Computed values

## V3SiN in Cmcm
DFT (r2SCAN) results
magnetization M: 0.00 μ_B/atom

## PtAg<sub>2</sub> in P-3m1
OFR2 results
computed energy band gap: 0.00 eV

## ZrGe in Pnma, (001) surface
DFT (r2SCAN) results
E<sub>vac</sub> − E<sub>F</sub>: 3.77 eV

## HfAuGa in P-6m2
DFT (r2SCAN) results
average volume per atom: 18.1 Å3/atom

## AlNb<sub>3</sub>O<sub>9</sub> in C2/c
DFT (r2SCAN) results
average volume per atom: 15.4 Å3/atom

## LaBiO<sub>3</sub> in R3c
DFT (r2SCAN) results
E<sub>form</sub>: -2.45 eV/atom

## Zr<sub>5</sub>Pt<sub>3</sub> in P6<sub>3</sub>/mcm, (10-12) surface
DFT (r2SCAN) results
surface formation energy: 1.65 J/m2

## MgAl<sub>10</sub>O<sub>16</sub> in R3m
diffusion Monte Carlo on cohesion (with LDA's fixed nodes) results
cohesive energy E<sub>coh</sub> from diffusion quantum Monte Carlo: 6.35 eV/atom

## ScNbSi in P4/nmm
DFT (r2SCAN) results
remark: the magnetic order is undecided
magnetization M: 0.20 μ_B/atom

## FeSbO4 in Cmmm
hybrid DFT (HSE06) results
maximum local magnetic moment: 4.07 Bohr magnetons
saturation magnetisation μ_0M_s: 0.00 T
energetic preference for ferromagnetism over the lowest-lying alternative ordering: -18 meV per magnetic atom

## Ti<sub>4</sub>In<sub>2</sub>C in I4<sub>1</sub>/amd
DFT (r2SCAN) results
E<sub>form</sub>: -0.52 eV/atom

## RbFeSi2O6 in C2/c
derived from the RPA on the spins' coupling (on r2SCAN+U's orbitals) results
RPA stabilisation of the most favourable antiparallel state with respect to the ferromagnet: 18 meV per magnetic atom

## Ni<sub>2</sub>Zn<sub>3</sub>Si in Fd-3m, (111) surface, no spin
DFT (r2SCAN) results
surface formation energy: 1.64 J/m2

## Ga<sub>2</sub>PbTe in I-42d
r2SCAN+rVV10 results
ρ: 6.38 g/cm³
ΔE vs. competing phases: 185 meV atom⁻¹
cohesion energy: 2.98 eV/atom
electronic density of states at the Fermi level N(E<sub>F</sub>): 0.00 per eV per atom

## ordered ZnTe<sub>0.5</sub>Se<sub>0.5</sub> in R3m
r2SCAN+rVV10 results
gravimetric O<sub>2</sub> uptake in the first step: 4.7 %

## Tl<sub>2</sub>BiSbTe<sub>4</sub> in R-3m, (01-15) surface
r2SCAN+rVV10 results
surface formation energy: 0.35 J/m2

## Ru2BeGe in P4/mmm
r2SCAN+rVV10 results
average volume per atom: 12.0 Å3/atom

## KSn<sub>3</sub>As<sub>3</sub> in Pnma
a photovoltaic cell's simulation (drift-diffusion, with HSE06's gap and AMSET on r2SCAN's bands) results
monochromatic cell efficiency η at 450 nm: 12.55 %
fill factor (FF) under a 450 nm laser: 72 %
short-circuit responsivity under a 450 nm laser: 363 mA/W
PV cell open circuit voltage under laser light (λ = 450 nm): 0.48 V

## A15 Ti3Hg in Pm-3n, (100) surface
DFT (r2SCAN) results
surface formation energy: 1.92 J/m2

## AlAsO3 in R-3
hybrid DFT (HSE06) results
magnetization M: 0.00 μ_B/atom

## OsGe<sub>2</sub> in C2/m
DFT (r2SCAN) results
magnetization M: 0.00 μ_B/atom

## MnFe<sub>2</sub>Co<sub>3</sub> in P4/mmm
r2SCAN+DMFT at 600 K with a fixed double counting, paramagnetic results
DMFT-calculated electronic gap of the paramagnet: 0.0 eV
largest single-axis instantaneous local moment from dynamical mean-field theory: 3.49 Bohr magnetons
local magnetic moment at long times in dynamical mean-field theory: 3.26 Bohr magnetons

## orthorhombic YFeO3 in Pnma, (121) surface
r2SCAN+U results
IP: 6.02 eV

## niccolite (NiAs), (10-10) surface, no spin
r2SCAN+rVV10 results
surface formation energy: 1.17 J/m2

## PtThTe2 in P3m1
hybrid DFT (HSE06) results
computed energy band gap: 0.84 eV

## beta-Y2Si2O7 in C2/m
r2SCAN+rVV10 results
E<sub>form</sub>: -3.55 eV/atom

## beta-TeI in C2/m
r2SCAN+rVV10 results
magnetization M: 0.00 μ_B/atom

## ScHf<sub>2</sub>N<sub>3</sub> in P-3m1, (10-13) surface
DFT (r2SCAN) results
E<sub>vac</sub> − E<sub>F</sub>: 2.68 eV

## Pb<sub>3</sub>Ti<sub>2</sub>O<sub>7</sub> in I4/mmm
G0W0@r2SCAN (with r2SCAN's spin-orbit coupling added) results
minimum vertical band gap from one-shot GW with spin-orbit coupling: 3.04 eV
computed energy difference between the lowest direct and fundamental quasiparticle gaps (G₀W₀ including spin–orbit coupling): 0.21 eV

## Hg<sub>2</sub>BeTe<sub>3</sub> in Cmc2<sub>1</sub>
hybrid DFT (HSE06) results
computed energy band gap: 1.22 eV

## FePt<sub>2</sub> in I4/mmm
DFT (r2SCAN) results
maximum local magnetic moment: 3.34 Bohr magnetons
saturation magnetisation μ_0M_s: 1.05 T
Fermi-level spin polarization magnitude: 41 %
energetic preference for ferromagnetism over the lowest-lying alternative ordering: 14 meV per magnetic atom

## CaBe<sub>2</sub>N<sub>2</sub> in I4/mcm
diffusion Monte Carlo on cohesion (with LDA's fixed nodes, against r2SCAN) results
ΔE<sub>coh</sub> (DMC − DFT): -0.21 eV/atom